| compound | case | theory | remark | activation barrier from the adsorbed state [eV] | transition state energy with respect to the isolated reactants [eV] | reverse barrier [eV] | ΔE‡_overall, largest rise from any state to a subsequent one [eV] |
|---|---|---|---|---|---|---|---|
| otherwise Br-saturated Si(001)(2×1) | reaction SiH2Cl2(g) → SiH2Cl* + Cl* (dissociative adsorption) at the two atoms of one dimer (bare Si and bare Si), lateral cell area of 2.36 nm² | rev-vdW-DF2//r2SCAN+rVV10 | r2SCAN+rVV10 missed its lab check on barriers | 0.18 | -0.46 | 1.52 | 0.18 |